Crystal & Symmetry & Case & Theory & Remark & Result \\
\hline
an extra Ga atom in amorphous Ta2O5 & - & charge +1, Fermi level at mid-gap, mean over cells' lowest sites & HSE06 on r²SCAN geometries & not checked against measurements; a learned potential made the glass & formation energy with μ_Ga set to the energy of an isolated Ga atom -3.25 eV \\
ScAl & Pm-3m & substitutional beryllium on the scandium site, chemical potentials bounded by the elemental phases or spontaneous vacancy formation, competing compounds not considered & PBEsol on r²SCAN geometries & not checked against measurements; may not be converged with the cell's size & Be impurity formation energy in the Sc-rich limit, referenced to bulk Be 1.68 eV; Be impurity formation energy in the Al-rich limit, referenced to bulk Be 0.75 eV \\
zirconium nitride & Fm-3m & boron trapped by the nitrogen vacancy, B uptake from B2H6 with H2 evolution, at a site bordered by 6 Zr, counting the cost of creating the vacancy by moving one N to its elemental phase & RPBE on rescaled r²SCAN geometries & not checked against measurements & heat of solution without zero-point correction 1.81 eV; heat of solution with the ZPE correction calculated in r2SCAN 1.50 eV \\
Ni2Al3 & P-3m1 & substitutional sodium on the aluminum site, lowest of the nonequivalent sites, elemental-reference or zero-vacancy-energy bounds for the rich limits, equilibrium with other compounds disregarded & r²SCAN & not checked against measurements & Na impurity formation energy in the Ni-rich limit, referenced to bulk Na 2.08 eV; Na impurity formation energy in the Al-rich limit, referenced to bulk Na 3.14 eV \\
Ga atom inserted into amorphous HfO2 & - & charge state +1, E_F at midgap, averaged over the lowest-energy site of each cell & DD-PBE0 on r²SCAN geometries & not checked against measurements; a learned potential made the glass; the glass settled further in some cells & formation energy with μ_Ga set to the energy of an isolated Ga atom -1.82 eV \\
RuTi & Pm-3m & substitutional iron on the ruthenium site & r²SCAN & not checked against measurements & Fe impurity formation energy, referenced to bulk Fe and bulk Ru 1.36 eV \\
Ti2AlN & P63/mmc & K on Ti's site & optB86b-vdW on r²SCAN geometries & not checked against measurements & K impurity formation energy, referenced to bulk K and bulk Ti 5.73 eV \\
HfC & Fm-3m & interstitial Si & RPBE on r²SCAN geometries & not checked against measurements & E_sol(Si) vs. bulk Si 5.48 eV \\
Ru2Al3 & I4/mmm & Rh on Ru's site & optB86b-vdW on r²SCAN geometries & not checked against measurements & Rh impurity formation energy, referenced to bulk Rh and bulk Ru -0.78 eV \\
RuSi & Pm-3m & Sb on Ru's site, rich limits set by the pure elements or spontaneous vacancies, ignoring other compounds & RPBE on r²SCAN geometries & not checked against measurements; may not be converged with the cell's size & Sb impurity formation energy in the Ru-rich limit, referenced to bulk Sb 5.62 eV; Sb impurity formation energy in the Si-rich limit, referenced to bulk Sb 5.15 eV \\
hafnium nitride & Fm-3m & substitutional magnesium on the hafnium site & r²SCAN & not checked against measurements & Mg impurity formation energy, referenced to bulk Mg and bulk Hf 0.58 eV \\
Au & Fm-3m & Cu on Au's site & optB86b-vdW on r²SCAN geometries & not checked against measurements & E_sol(Cu) vs. bulk Cu 0.00 eV \\
rhodium silicide & Pnma & substitutional calcium on the silicon site & optB86b-vdW on r²SCAN geometries & not checked against measurements & Ca impurity formation energy, referenced to bulk Ca and bulk Si 2.38 eV \\
tantalum disilicide & P6222 & boron interstitial, lowest-energy site, B coordinated by 4 Si and 4 Ta, referenced to α-rhombohedral B & PBEsol on rescaled r²SCAN geometries & not checked against measurements & heat of solution without zero-point correction 1.58 eV \\
tungsten & Pm-3n & substitutional molybdenum, most stable of the symmetry-inequivalent sites & PBEsol on r²SCAN geometries & not checked against measurements & E_sol(Mo) vs. bulk Mo 0.07 eV \\
titanium silicon carbide & P63/mmc & substitutional osmium on the titanium site, most stable of the symmetry-inequivalent sites & PBEsol on r²SCAN geometries & not checked against measurements & Os impurity formation energy, referenced to bulk Os and bulk Ti 2.09 eV \\
Rh atom inserted into amorphous GeO2 & - & charge state -1, E_F at midgap, averaged over the lowest-energy site of each cell & HSE06 on r²SCAN geometries & not checked against measurements; a learned potential made the glass & formation energy with μ_Rh set to the energy of an isolated Rh atom -0.63 eV \\
titanium & P63/mmc & one helium atom captured by a single vacancy, 3-fold Ti-coordinated He, vacancy E_f included, He chemical potential set by He gas & RPBE on rescaled r²SCAN geometries & not checked against measurements & heat of solution without zero-point correction 3.72 eV; heat of solution with the ZPE correction calculated in r2SCAN 3.77 eV \\
dimolybdenum nitride & I41/amd & germanium interstitial & RPBE on r²SCAN geometries & not checked against measurements; the host's order may not be its lowest; the perfect host can distort, which makes this less sure; a lower, disordered structure isn't counted & E_sol(Ge) vs. bulk Ge 3.76 eV \\
single Ag interstitial in a-C:H with 36% H content & - & charge state -1, E_F at midgap, averaged over the lowest-energy site of each cell & r²SCAN+rVV10 on r²SCAN geometries & not checked against measurements; the glass is a bond-switching model; the glass settled further in some cells & E_sol vs. bulk Ag 2.83 eV; formation energy with μ_Ag set to the energy of an isolated Ag atom -0.34 eV \\
tantalum & P42/mnm & carbon interstitial, energetically preferred site, surrounded by 7 Ta, C chemical potential set by diamond & PBEsol on rescaled r²SCAN geometries & the same calculation in r2SCAN missed its lab check on heats of solution & heat of solution without zero-point correction -0.73 eV \\
dinickel silicide & Pnma & antimony interstitial & PBEsol on r²SCAN geometries & not checked against measurements; it pushes an atom of Si off its site & E_sol(Sb) vs. bulk Sb 5.43 eV \\
Ni3Si & Pm-3m & Ag on Si's site, rich limits set by the pure elements or spontaneous vacancies, ignoring other compounds & r²SCAN & not checked against measurements & Ag impurity formation energy in the Ni-rich limit, referenced to bulk Ag 1.68 eV; Ag impurity formation energy in the Si-rich limit, referenced to bulk Ag 3.42 eV \\
Zr2Al2O7 with an amorphous structure & - & one triplet O2 molecule, most favorable site in one cell, center to nearest glass atom 1.71 Å before insertion, shortest contact after insertion 2.21 Å for O–O & r²SCAN+rVV10 & not checked against measurements; a learned potential made the glass; the search can miss sites where the gas takes an electron or reacts; the gas is partly an ion, which semilocal DFT favours; some of the gas's spin passes to the glass & incorporation energy relative to the isolated gas species (negative if bound) 1.52 eV; zero-point energy (ZPE) contribution to the energy of solution 0.06 eV \\